Relaxed structures from a DFT study of SiHCl2 adsorbed on Co/Si-terminated CoSi(100) precovered with 1.9 (Cp) per nm²

They can include metastable forms and reference structures, such as a clean host or a free molecule. Learned potentials proposed many of the starting structures, and made any amorphous part.

A slab (C15Cl2Co64H16Si65), relaxed in rev-vdW-DF2 with the first 64 atoms held:
162
Lattice="12.4992 0 0 0 12.4992 0 0 0 25" pbc="T T F"
Co 0 2.219 6
Co 6.25 2.219 6
Co 3.125 5.344 6
Co 9.374 5.344 6
Co 0 8.469 6
Co 6.25 8.469 6
Co 3.125 11.594 6
Co 9.374 11.594 6
Si 0.983 0 6.055
Si 7.232 0 6.055
Si 4.107 3.125 6.055
Si 10.357 3.125 6.055
Si 0.983 6.25 6.055
Si 7.232 6.25 6.055
Si 4.107 9.374 6.055
Si 10.357 9.374 6.055
Si 4.687 0.58 6.874
Si 10.937 0.58 6.874
Co 2.468 1.562 6.929
Co 8.718 1.562 6.929
Si 1.562 3.704 6.874
Si 7.812 3.704 6.874
Co 5.593 4.687 6.929
Co 11.842 4.687 6.929
Si 4.687 6.829 6.874
Si 10.937 6.829 6.874
Co 2.468 7.812 6.929
Co 8.718 7.812 6.929
Si 1.562 9.954 6.874
Si 7.812 9.954 6.874
Co 5.593 10.937 6.929
Co 11.842 10.937 6.929
Co 4.687 2.468 8.21
Co 10.937 2.468 8.21
Co 1.562 5.593 8.21
Co 7.812 5.593 8.21
Co 4.687 8.718 8.21
Co 10.937 8.718 8.21
Co 1.562 11.842 8.21
Co 7.812 11.842 8.21
Si 0.58 1.562 8.264
Si 6.829 1.562 8.264
Si 3.704 4.687 8.264
Si 9.954 4.687 8.264
Si 0.58 7.812 8.264
Si 6.829 7.812 8.264
Si 3.704 10.937 8.264
Si 9.954 10.937 8.264
Co 5.344 0 9.139
Co 11.594 0 9.139
Si 3.125 0.983 9.084
Si 9.374 0.983 9.084
Co 2.219 3.125 9.139
Co 8.469 3.125 9.139
Si 0 4.107 9.084
Si 6.25 4.107 9.084
Co 5.344 6.25 9.139
Co 11.594 6.25 9.139
Si 3.125 7.232 9.084
Si 9.374 7.232 9.084
Co 2.219 9.374 9.139
Co 8.469 9.374 9.139
Si 0 10.357 9.084
Si 6.25 10.357 9.084
Co 0.014 2.225 10.42
Co 6.25 2.212 10.441
Co 3.127 5.349 10.41
Co 9.399 5.355 10.423
Co 0.018 8.469 10.417
Co 6.265 8.465 10.421
Co 3.141 11.599 10.426
Co 9.383 11.584 10.416
Si 4.112 3.109 10.501
Si 10.369 3.129 10.492
Si 0.978 6.252 10.49
Si 7.242 6.253 10.482
Si 4.108 9.376 10.489
Si 10.356 9.379 10.477
Si 0.979 12.496 10.489
Si 7.228 12.482 10.496
Si 4.696 0.586 11.297
Si 10.938 0.571 11.28
Co 8.735 1.529 11.295
Co 2.48 1.558 11.336
Si 1.558 3.683 11.315
Si 7.85 3.692 11.281
Co 5.627 4.653 11.318
Si 4.72 6.815 11.308
Si 10.969 6.816 11.312
Co 2.474 7.809 11.338
Co 8.716 7.814 11.333
Si 1.568 9.921 11.337
Si 7.815 9.922 11.345
Co 5.592 10.899 11.322
Co 11.837 10.905 11.318
Co 11.861 4.668 11.365
Co 10.996 2.479 12.591
Si 3.663 4.732 12.646
Co 1.549 5.578 12.599
Co 7.885 5.617 12.6
Co 4.731 8.715 12.6
Co 10.98 8.736 12.574
Co 1.552 11.803 12.571
Co 7.822 11.809 12.595
Co 4.795 2.532 12.745
Si 10.011 4.672 12.821
Si 0.577 7.796 12.824
Si 0.621 1.543 12.881
Si 6.911 1.5 12.872
Si 6.823 7.764 12.857
Si 3.704 10.866 12.856
Si 9.952 10.889 12.859
Co 11.562 12.471 13.349
Si 3.152 0.816 13.408
Si 9.461 0.909 13.437
Co 8.518 3.059 13.386
Si 6.46 4.021 13.414
Si 3.2 7.152 13.437
Si 9.489 7.169 13.422
Co 5.289 12.484 13.365
Co 2.311 3.055 13.498
Co 5.305 6.1 13.463
Co 11.587 6.194 13.549
Si 0.089 3.979 13.649
Co 2.246 9.223 13.563
Co 8.507 9.216 13.564
Si 0.016 10.329 13.573
Si 6.269 10.326 13.575
Si 4.093 3.043 14.822
H 2.386 3.264 15.061
C 7.524 9.078 15.443
C 12.255 5.58 15.481
C 1.273 9.122 15.451
C 12.141 4.082 15.58
H 7.322 8.023 15.631
C 6.442 10.114 15.564
C 0.2 10.164 15.57
Cl 4.749 5.036 15.675
H 0.704 6.087 15.651
C 10.967 6.135 15.693
H 1.067 8.072 15.651
C 8.764 9.732 15.67
C 2.52 9.762 15.669
H 3.444 9.235 15.901
H 9.696 9.22 15.906
C 10.739 3.851 15.964
C 10.062 5.034 16.022
H 10.794 7.171 15.988
H 5.483 9.83 16.011
H 11.739 9.895 16.024
C 2.256 11.141 16.042
C 7.135 11.32 16.043
C 0.907 11.367 16.033
H 10.309 2.862 16.119
H 0.415 3.539 16.138
C 8.485 11.105 16.054
H 8.998 5.15 16.229
H 0.42 12.325 16.224
H 6.636 12.271 16.238
H 9.247 11.848 16.289
H 3.023 11.879 16.277
Cl 4.502 1.903 16.539

A slab (C15Cl2Co64H16Si65), relaxed in rev-vdW-DF2 with the first 64 atoms held:
162
Lattice="12.4992 0 0 0 12.4992 0 0 0 25" pbc="T T F"
Co 0 2.219 6
Co 6.25 2.219 6
Co 3.125 5.344 6
Co 9.374 5.344 6
Co 0 8.469 6
Co 6.25 8.469 6
Co 3.125 11.594 6
Co 9.374 11.594 6
Si 0.983 0 6.055
Si 7.232 0 6.055
Si 4.107 3.125 6.055
Si 10.357 3.125 6.055
Si 0.983 6.25 6.055
Si 7.232 6.25 6.055
Si 4.107 9.374 6.055
Si 10.357 9.374 6.055
Si 4.687 0.58 6.874
Si 10.937 0.58 6.874
Co 2.468 1.562 6.929
Co 8.718 1.562 6.929
Si 1.562 3.704 6.874
Si 7.812 3.704 6.874
Co 5.593 4.687 6.929
Co 11.842 4.687 6.929
Si 4.687 6.829 6.874
Si 10.937 6.829 6.874
Co 2.468 7.812 6.929
Co 8.718 7.812 6.929
Si 1.562 9.954 6.874
Si 7.812 9.954 6.874
Co 5.593 10.937 6.929
Co 11.842 10.937 6.929
Co 4.687 2.468 8.21
Co 10.937 2.468 8.21
Co 1.562 5.593 8.21
Co 7.812 5.593 8.21
Co 4.687 8.718 8.21
Co 10.937 8.718 8.21
Co 1.562 11.842 8.21
Co 7.812 11.842 8.21
Si 0.58 1.562 8.264
Si 6.829 1.562 8.264
Si 3.704 4.687 8.264
Si 9.954 4.687 8.264
Si 0.58 7.812 8.264
Si 6.829 7.812 8.264
Si 3.704 10.937 8.264
Si 9.954 10.937 8.264
Co 5.344 0 9.139
Co 11.594 0 9.139
Si 3.125 0.983 9.084
Si 9.374 0.983 9.084
Co 2.219 3.125 9.139
Co 8.469 3.125 9.139
Si 0 4.107 9.084
Si 6.25 4.107 9.084
Co 5.344 6.25 9.139
Co 11.594 6.25 9.139
Si 3.125 7.232 9.084
Si 9.374 7.232 9.084
Co 2.219 9.374 9.139
Co 8.469 9.374 9.139
Si 0 10.357 9.084
Si 6.25 10.357 9.084
Co 0.02 2.228 10.424
Co 6.264 2.216 10.414
Co 3.136 5.338 10.408
Co 9.382 5.344 10.423
Co 0.013 8.478 10.421
Co 6.265 8.472 10.42
Co 3.145 11.603 10.425
Co 9.4 11.598 10.418
Si 0.987 0.016 10.494
Si 7.238 0 10.486
Si 4.113 3.102 10.482
Si 10.358 3.112 10.493
Si 0.98 6.258 10.472
Si 7.231 6.253 10.501
Si 4.114 9.374 10.486
Si 10.357 9.365 10.495
Si 4.702 0.545 11.342
Si 10.962 0.554 11.35
Co 8.729 1.524 11.319
Si 1.575 3.688 11.314
Si 7.813 3.696 11.288
Co 5.611 4.672 11.305
Co 11.841 4.675 11.336
Si 4.702 6.816 11.304
Si 10.947 6.797 11.345
Co 2.476 7.795 11.284
Co 8.722 7.769 11.333
Si 1.573 9.939 11.298
Si 7.828 9.94 11.281
Co 5.612 10.923 11.326
Co 11.847 10.928 11.345
Co 2.469 1.549 11.364
Co 4.711 2.426 12.582
Co 10.964 2.446 12.59
Co 1.603 5.632 12.566
Co 7.836 5.617 12.625
Co 4.724 8.704 12.596
Co 10.952 8.687 12.588
Co 1.611 11.841 12.581
Co 7.886 11.864 12.587
Si 3.722 4.644 12.708
Si 6.841 1.515 12.838
Si 9.964 4.679 12.826
Si 3.727 10.929 12.811
Si 9.991 10.924 12.844
Si 0.613 1.528 12.906
Si 6.826 7.744 12.911
Si 0.586 7.772 12.867
Co 8.441 3.094 13.356
Si 0.113 4.012 13.438
Si 3.18 7.196 13.431
Co 2.223 9.311 13.408
Co 8.454 9.338 13.35
Si 6.37 10.27 13.427
Co 2.256 3.111 13.477
Si 6.324 4.016 13.456
Si 0.109 10.255 13.457
Co 5.399 12.358 13.549
Si 3.167 0.918 13.646
Si 9.419 0.957 13.574
Co 5.262 6.07 13.553
Co 11.653 6.09 13.555
Si 9.418 7.199 13.594
Co 11.658 12.36 13.564
C 4.864 0.503 15.454
C 10.718 5.946 15.451
C 10.706 12.232 15.459
C 3.357 0.488 15.59
C 9.563 0.697 15.571
H 10.561 4.882 15.626
Si 4.583 5.511 15.58
C 9.598 6.938 15.584
C 5.332 11.672 15.65
C 11.901 0.469 15.681
H 5.44 1.406 15.66
Cl 2.95 3.907 15.662
C 11.936 6.64 15.677
H 10.58 11.167 15.657
H 0.373 0.03 15.897
H 0.4 6.172 15.884
H 8.602 0.357 15.975
H 8.637 6.618 16.002
C 4.177 10.839 15.988
H 6.35 11.429 15.958
C 3.046 11.601 15.973
C 11.534 1.821 16.06
C 10.17 1.941 16.057
C 11.607 7.998 16.071
C 10.248 8.16 16.076
H 2.9 1.293 16.18
H 4.226 9.77 16.197
H 2.04 11.225 16.16
H 12.249 2.608 16.302
H 9.599 2.846 16.273
H 12.347 8.759 16.321
H 9.707 9.08 16.304
H 5.409 4.886 16.667
Cl 3.528 6.981 16.718

A slab (C15Cl2Co64H16Si65), relaxed in rev-vdW-DF2 with the first 64 atoms held:
162
Lattice="12.4992 0 0 0 12.4992 0 0 0 25" pbc="T T F"
Co 0 2.219 6
Co 6.25 2.219 6
Co 3.125 5.344 6
Co 9.374 5.344 6
Co 0 8.469 6
Co 6.25 8.469 6
Co 3.125 11.594 6
Co 9.374 11.594 6
Si 0.983 0 6.055
Si 7.232 0 6.055
Si 4.107 3.125 6.055
Si 10.357 3.125 6.055
Si 0.983 6.25 6.055
Si 7.232 6.25 6.055
Si 4.107 9.374 6.055
Si 10.357 9.374 6.055
Si 4.687 0.58 6.874
Si 10.937 0.58 6.874
Co 2.468 1.562 6.929
Co 8.718 1.562 6.929
Si 1.562 3.704 6.874
Si 7.812 3.704 6.874
Co 5.593 4.687 6.929
Co 11.842 4.687 6.929
Si 4.687 6.829 6.874
Si 10.937 6.829 6.874
Co 2.468 7.812 6.929
Co 8.718 7.812 6.929
Si 1.562 9.954 6.874
Si 7.812 9.954 6.874
Co 5.593 10.937 6.929
Co 11.842 10.937 6.929
Co 4.687 2.468 8.21
Co 10.937 2.468 8.21
Co 1.562 5.593 8.21
Co 7.812 5.593 8.21
Co 4.687 8.718 8.21
Co 10.937 8.718 8.21
Co 1.562 11.842 8.21
Co 7.812 11.842 8.21
Si 0.58 1.562 8.264
Si 6.829 1.562 8.264
Si 3.704 4.687 8.264
Si 9.954 4.687 8.264
Si 0.58 7.812 8.264
Si 6.829 7.812 8.264
Si 3.704 10.937 8.264
Si 9.954 10.937 8.264
Co 5.344 0 9.139
Co 11.594 0 9.139
Si 3.125 0.983 9.084
Si 9.374 0.983 9.084
Co 2.219 3.125 9.139
Co 8.469 3.125 9.139
Si 0 4.107 9.084
Si 6.25 4.107 9.084
Co 5.344 6.25 9.139
Co 11.594 6.25 9.139
Si 3.125 7.232 9.084
Si 9.374 7.232 9.084
Co 2.219 9.374 9.139
Co 8.469 9.374 9.139
Si 0 10.357 9.084
Si 6.25 10.357 9.084
Co 0.014 2.215 10.414
Co 6.254 2.207 10.43
Co 3.139 5.352 10.431
Co 9.401 5.357 10.424
Co 0.01 8.47 10.42
Co 6.268 8.482 10.419
Co 3.147 11.598 10.427
Co 9.387 11.589 10.418
Si 0.977 0.002 10.466
Si 4.111 3.122 10.488
Si 10.361 3.112 10.482
Si 0.988 6.252 10.493
Si 7.24 6.264 10.484
Si 4.108 9.377 10.502
Si 10.349 9.364 10.503
Si 7.242 12.492 10.492
Si 10.947 0.549 11.333
Si 4.714 0.586 11.302
Co 8.739 1.527 11.315
Co 2.469 1.565 11.297
Si 1.579 3.679 11.318
Si 7.832 3.697 11.276
Co 5.615 4.645 11.303
Co 11.869 4.641 11.302
Si 4.707 6.823 11.287
Si 10.958 6.806 11.305
Si 1.582 9.913 11.316
Si 7.83 9.942 11.342
Co 5.597 10.943 11.336
Co 11.821 10.924 11.339
Co 2.481 7.783 11.38
Co 8.727 7.802 11.374
Co 1.555 11.818 12.547
Co 10.973 2.45 12.575
Co 1.602 5.57 12.595
Co 7.884 5.62 12.57
Co 4.716 8.706 12.608
Co 10.959 8.687 12.617
Co 7.858 11.868 12.614
Co 4.781 2.501 12.688
Si 6.886 1.517 12.834
Si 3.706 4.734 12.772
Si 10.002 4.678 12.84
Si 0.604 7.774 12.825
Si 6.853 7.813 12.818
Si 0.584 1.521 12.865
Si 3.721 10.857 12.864
Si 9.957 10.904 12.856
Si 3.111 0.789 13.296
Co 8.479 3.095 13.346
Co 5.395 6.169 13.347
Si 6.411 4.068 13.425
Co 11.65 6.148 13.387
Si 0.062 10.268 13.435
Co 2.306 2.974 13.545
Si 0.098 4.013 13.456
Co 2.199 9.303 13.526
Si 6.308 10.347 13.465
Co 11.634 12.377 13.542
Co 5.262 12.476 13.498
Si 9.434 0.953 13.576
Si 3.264 7.131 13.625
Si 9.499 7.11 13.587
Co 8.448 9.319 13.561
Si 4.127 2.728 14.818
H 2.409 2.964 15.137
H 7.05 8.207 15.529
C 8.132 8.297 15.45
C 1.946 8.426 15.459
C 10.737 12.352 15.464
C 9.606 0.829 15.585
C 9.037 7.117 15.56
C 2.911 7.296 15.618
H 0.872 8.291 15.595
H 10.597 11.294 15.65
C 11.945 0.569 15.658
C 2.657 9.631 15.69
H 8.631 6.13 15.808
C 8.88 9.439 15.825
H 0.418 0.117 15.853
Cl 4.847 0.91 15.859
H 2.201 10.605 15.866
H 8.648 0.511 16.014
C 11.601 1.931 16.019
C 10.239 2.074 16.028
H 2.567 6.324 15.991
H 8.448 10.416 16.039
C 4.129 7.916 16.148
C 3.998 9.278 16.13
H 12.328 2.711 16.246
H 9.693 2.997 16.229
C 10.252 7.624 16.194
Cl 4.732 4.118 16.293
C 10.177 8.988 16.294
H 11.122 7.008 16.427
H 5.032 7.356 16.393
H 4.77 10.003 16.388
H 10.972 9.63 16.673

A slab (C15Cl2Co64H16Si65), relaxed in rev-vdW-DF2 with the first 64 atoms held:
162
Lattice="12.4992 0 0 0 12.4992 0 0 0 25" pbc="T T F"
Co 0 2.219 6
Co 6.25 2.219 6
Co 3.125 5.344 6
Co 9.374 5.344 6
Co 0 8.469 6
Co 6.25 8.469 6
Co 3.125 11.594 6
Co 9.374 11.594 6
Si 0.983 0 6.055
Si 7.232 0 6.055
Si 4.107 3.125 6.055
Si 10.357 3.125 6.055
Si 0.983 6.25 6.055
Si 7.232 6.25 6.055
Si 4.107 9.374 6.055
Si 10.357 9.374 6.055
Si 4.687 0.58 6.874
Si 10.937 0.58 6.874
Co 2.468 1.562 6.929
Co 8.718 1.562 6.929
Si 1.562 3.704 6.874
Si 7.812 3.704 6.874
Co 5.593 4.687 6.929
Co 11.842 4.687 6.929
Si 4.687 6.829 6.874
Si 10.937 6.829 6.874
Co 2.468 7.812 6.929
Co 8.718 7.812 6.929
Si 1.562 9.954 6.874
Si 7.812 9.954 6.874
Co 5.593 10.937 6.929
Co 11.842 10.937 6.929
Co 4.687 2.468 8.21
Co 10.937 2.468 8.21
Co 1.562 5.593 8.21
Co 7.812 5.593 8.21
Co 4.687 8.718 8.21
Co 10.937 8.718 8.21
Co 1.562 11.842 8.21
Co 7.812 11.842 8.21
Si 0.58 1.562 8.264
Si 6.829 1.562 8.264
Si 3.704 4.687 8.264
Si 9.954 4.687 8.264
Si 0.58 7.812 8.264
Si 6.829 7.812 8.264
Si 3.704 10.937 8.264
Si 9.954 10.937 8.264
Co 5.344 0 9.139
Co 11.594 0 9.139
Si 3.125 0.983 9.084
Si 9.374 0.983 9.084
Co 2.219 3.125 9.139
Co 8.469 3.125 9.139
Si 0 4.107 9.084
Si 6.25 4.107 9.084
Co 5.344 6.25 9.139
Co 11.594 6.25 9.139
Si 3.125 7.232 9.084
Si 9.374 7.232 9.084
Co 2.219 9.374 9.139
Co 8.469 9.374 9.139
Si 0 10.357 9.084
Si 6.25 10.357 9.084
Co 0.022 2.213 10.426
Co 6.273 2.227 10.416
Co 9.381 5.34 10.418
Co 3.132 5.355 10.423
Co 0.015 8.466 10.421
Co 6.262 8.463 10.411
Co 3.119 11.598 10.444
Co 9.393 11.599 10.425
Si 0.989 0.006 10.502
Si 4.107 3.14 10.486
Si 10.36 3.122 10.492
Si 0.982 6.249 10.504
Si 7.227 6.236 10.492
Si 4.113 9.371 10.487
Si 10.35 9.376 10.474
Si 7.241 12.496 10.485
Si 4.706 0.585 11.268
Si 10.953 0.562 11.302
Co 8.735 1.552 11.342
Co 11.85 4.639 11.321
Co 5.592 4.662 11.321
Si 4.678 6.829 11.286
Si 10.94 6.801 11.277
Co 8.713 7.793 11.333
Si 7.827 9.918 11.34
Si 1.576 9.976 11.295
Co 5.623 10.9 11.294
Co 11.87 10.918 11.272
Co 2.479 1.553 11.352
Si 1.576 3.679 11.35
Si 7.827 3.673 11.351
Co 2.458 7.839 11.357
Co 4.761 2.506 12.583
Co 10.997 2.463 12.601
Co 1.573 5.575 12.604
Co 7.814 5.56 12.59
Co 4.737 8.745 12.604
Co 10.95 8.708 12.569
Co 7.826 11.815 12.577
Si 0.604 1.556 12.842
Si 6.868 1.559 12.833
Si 6.846 7.799 12.831
Si 3.79 10.891 12.763
Co 1.63 11.838 12.775
Si 9.955 4.628 12.863
Si 3.706 4.658 12.866
Si 0.616 7.76 12.888
Si 9.939 10.89 12.855
Co 11.563 6.205 13.346
Si 12.459 10.22 13.329
Co 5.35 12.467 13.327
Si 3.283 0.939 13.443
Co 5.301 6.241 13.356
Si 9.458 7.104 13.44
Co 11.594 12.395 13.399
Si 9.486 0.863 13.454
Si 3.197 7.188 13.473
Co 8.524 9.211 13.541
Co 2.276 2.977 13.562
Co 8.534 2.957 13.565
Si 0.036 4.08 13.59
Si 6.274 4.101 13.585
Co 2.194 9.353 13.552
Si 6.309 10.323 13.588
Si 1.899 11.104 14.913
H 2.246 9.401 15.138
C 1.299 2.799 15.441
C 7.553 2.794 15.431
C 7.605 9.068 15.442
H 1.103 1.744 15.636
H 7.374 1.735 15.615
C 0.215 3.833 15.574
C 6.454 3.811 15.566
H 7.455 8.005 15.626
C 6.483 10.055 15.58
C 2.538 3.452 15.676
C 8.782 3.465 15.673
C 8.82 9.77 15.662
H 3.464 2.928 15.911
H 9.719 2.959 15.904
H 9.786 9.305 15.859
H 5.495 3.502 15.996
H 11.756 3.54 16.017
H 5.519 9.734 15.989
C 2.257 4.82 16.078
C 8.478 4.825 16.087
C 0.907 5.032 16.071
C 7.124 5.013 16.082
C 8.486 11.124 16.064
C 7.125 11.277 16.075
Cl 0.219 11.318 16.224
H 3.017 5.562 16.324
H 9.228 5.573 16.349
H 6.601 5.942 16.312
H 0.408 5.981 16.276
Cl 3.379 11.836 16.256
H 9.22 11.891 16.313
H 6.579 12.191 16.312
